First-principles data

When the gas-phase dissociative electron attachment e⁻ + P(OH)3 → P(OH)2⁻ (as loosely held pieces) + OH is calculated with PBE0-D3(BJ)//ωB97X-D3(BJ) (remark: not checked against measurements; a ground state's spin is unsure), the thermochemical threshold Eth(0 K) is 3.73 eV. When the gas-phase ion-pair formation e⁻ + SiH2(OSiMe3) → SiH(OSiMe3)⁺ + H⁻ + e⁻ is calculated with CCSD(T)//ωB97X-D3(BJ) (remark: not checked against measurements), the thermochemical threshold Eth(0 K) is 9.72 eV. We ran B2GP-PLYP-D3(BJ)//ωB97X-D3(BJ) on the gas-phase dissociative ionization e⁻ + GaMe(vinyl) → GaMe⁺ + C2H3 + 2 e⁻ (remark: not checked against measurements) and found that its thermochemical threshold Eth(0 K) is 9.56 eV. We ran ωB97M-V//ωB97X-D3(BJ) on the gas-phase dissociative electron attachment e⁻ + SnH3(SiH3) → SnH2(SiH3) + H⁻ (remark: not checked against measurements) and found that its thermochemical threshold Eth(0 K) is 2.37 eV. When the gas-phase ion-pair formation e⁻ + SiH(NEt2)2 → SiH(NEt2)⁻ + NEt2⁺ (rearranged) + e⁻ is calculated with ωB97M-V//ωB97X-D3(BJ) (remark: not checked against measurements), the thermochemical threshold Eth(0 K) is 7.13 eV. When the gas-phase electron-impact dissociative ionization YCl3(CO) + e⁻ → Cl⁺ + YCl2(CO) + 2e⁻ is calculated with ωB97M-V//ωB97X-D3(BJ) (remark: not checked against measurements), the thermochemical threshold Eth(0 K) is 18.12 eV. We ran B2GP-PLYP-D3(BJ)//ωB97X-D3(BJ) on electron-impact cracking of MoO2Cl2 gas to MoOCl2⁺ + O + 2e⁻ (remark: not checked against measurements) and found that its thermochemical threshold Eth(0 K) is 15.42 eV. We ran B2GP-PLYP-D3(BJ)//ωB97X-D3(BJ) on the gas-phase dissociative ionization e⁻ + BH2(NMe2) → BH2⁺ + NMe2 + 2 e⁻ (remark: not checked against measurements) and found that its thermochemical threshold Eth(0 K) is 13.81 eV.